Simulation summary

Calculations on a loss peak (mostly the umbrella of CH3 bonded to Si) in the infrared difference spectrum (after less before, reacting groups only, field normal to the surface, 20 cm-1 line width) of the step O-SiMe3* + MoO2Cl2 → O-MoO2Cl* + SiMe3Cl (earlier: SiMe3(NMe2) binds at O-H and loses NMe2 as HNMe2) on (101)-oriented alpha-cristobalite SiO2 with 4.9 Q3 Si-OH surface sites per nm² (cell area 1.6 nm²) with r²SCAN+rVV10 (remark: not checked against measurements; the product may have lower forms) yield an infrared intensity lost (per cell, as that of one line of the same height) of 15 km/mol.
Calculations on a loss peak (mostly the Si-H stretch of SiH bonded to three Ru) in the infrared difference spectrum (after less before, reacting groups only, field normal to the surface, 20 cm-1 line width) of the step SiH3* → SiH2* + H* (earlier: SiH4 dissociates at its bond to H) on adsorbate-free Ru(0001) (cell area 1.0 nm²) with r²SCAN+rVV10 (remark: not checked against measurements; other bonds also changed, which the equation doesn't show; the product may have lower forms) yield an infrared intensity lost (per cell, as that of one line of the same height) of 31 km/mol.
Calculations on a loss peak (mostly the O-H stretch of hydrogen-bonded OH bonded to two Hf) in the infrared difference spectrum (after less before, reacting groups only, field normal to the surface, 20 cm-1 line width) of the step O-H* + O-HfCl3* → (O)2HfCl2* + HCl (earlier: HfCl4 binds at O-H and loses Cl as HCl; one surface proton had also moved) on hydroxylated (001)-oriented monoclinic HfO2 surface with 7.6 × 10¹⁴ bridging OH/cm² (cell area 1.1 nm²) with r²SCAN+rVV10 (remark: not checked against measurements; the product may have lower forms) yield an infrared intensity lost (per cell, as that of one line of the same height) of 4.5 km/mol.
With r²SCAN+rVV10, we obtain for a loss peak (mostly the umbrella of CH3 bonded to Si) in the infrared difference spectrum (after less before, reacting groups only, field normal to the surface, 20 cm-1 line width) of the step O-SiMe3* + AlMe3 → O-AlMe2* + SiMe4 (earlier: SiMe3(NMe2) binds at O-H and loses NMe2 as HNMe2) on hydroxylated α-Al2O3(0001) surface with 15.3 bridging OH groups per nm² (cell area 1.4 nm²) (remark: not checked against measurements; the product may have lower forms) an infrared intensity lost (per cell, as that of one line of the same height) of 6.4 km/mol.
With r²SCAN+rVV10, we obtain for a loss peak (mostly the O-H stretch of OH bonded to Hf and two Zr) in the infrared difference spectrum (after less before, reacting groups only, field normal to the surface, 20 cm-1 line width) of the step O-H* + O-HfCl3* → (O)2HfCl2* + HCl (earlier: HfCl4 binds at O-H and loses Cl as HCl) on hydroxylated (-111)-oriented monoclinic ZrO2 surface with 4.5 × 10¹⁴ bridging OH/cm² (cell area 1.3 nm²) (remark: not checked against measurements; the product may have lower forms) an infrared intensity lost (per cell, as that of one line of the same height) of 2.8 km/mol.
With r²SCAN+rVV10, we obtain for a loss peak (mostly the N-H stretch of NH bonded to two Si) in the infrared difference spectrum (after less before, reacting groups only, field normal to the surface, 20 cm-1 line width) of the step N-H* + HfCl4 → N-HfCl3* + HCl on (10-10) face of beta-Si3N4 carrying 4.5 NH2 sites and 4.5 NH sites per nm² (cell area 1.3 nm²) (remark: not checked against measurements; the product may have lower forms) an infrared intensity lost (per cell, as that of one line of the same height) of 2.8 km/mol.
With r²SCAN+rVV10, we obtain for a loss peak (mostly the O-H stretch of weakly hydrogen-bonded OH bonded to two Zn; the lower in wavenumber of 2 such) in the infrared difference spectrum (after less before, reacting groups only, field normal to the surface, 20 cm-1 line width) of the step O-MoO2Cl* + H2O → O-MoO2(OH)* + HCl (earlier: MoO2Cl2 binds at O-H and loses Cl as HCl) on a-InGaZnO4 with 6.9 surface OH sites per nm² (cell area 1.2 nm²) (remark: not checked against measurements; one small patch, and a learned potential made the glass; the product may have lower forms) an infrared intensity lost (per cell, as that of one line of the same height) of 4.2 km/mol.
With r²SCAN+rVV10, we obtain for a loss peak (mostly the O-H stretch of hydrogen-bonded OH bonded to Si) in the infrared difference spectrum (after less before, reacting groups only, field normal to the surface, 20 cm-1 line width) of the step O-H* + Hf(NMe2)4 → O-Hf(NMe2)3* + HNMe2 on 4H-SiC(0001) passivated with one OH group per surface silicon (cell area 1.0 nm²) (remark: not checked against measurements; an idealized termination; the product may have lower forms) an infrared intensity lost (per cell, as that of one line of the same height) of 60 km/mol.
With r²SCAN+rVV10, we obtain for a loss peak (mostly the C-H stretch of CH3 bonded to N; the 3rd highest in wavenumber of 3 such) in the infrared difference spectrum (after less before, reacting groups only, field normal to the surface, 20 cm-1 line width) of the step NMe2* + H* → HNMe2 (earlier: HNMe2 dissociates at a bond to H) on adsorbate-free Ir(111) (cell area 1.0 nm²) (remark: not checked against measurements; the product may have lower forms) an infrared intensity lost (per cell, as that of one line of the same height) of 4.2 km/mol.
With r²SCAN+rVV10, we obtain for a loss peak (mostly the symmetric C-H stretch of CH3 bonded to N) in the infrared difference spectrum (after less before, reacting groups only, field normal to the surface, 20 cm-1 line width) of the step SiMe3* → SiMe2* + Me* (earlier: SiMe3(NMe2) dissociates at its bond to NMe2) on adsorbate-free Al(111) (cell area 1.1 nm²) (remark: not checked against measurements; the product may have lower forms) an infrared intensity lost (per cell, as that of one line of the same height) of 2.9 km/mol.
Calculations on a loss peak (mostly the N-H stretch of weakly hydrogen-bonded NH bonded to three Al) in the infrared difference spectrum (after less before, reacting groups only, field normal to the surface, 20 cm-1 line width) of the step N-H* + SiMe3(NMe2) → N-SiMe3* + HNMe2 on AlN(10-10), with one NH2 on each top Al and one H on each top N (0.9 nm² cell) with r²SCAN+rVV10 (remark: not checked against measurements; the product may have lower forms) yield an infrared intensity lost (per cell, as that of one line of the same height) of 32 km/mol.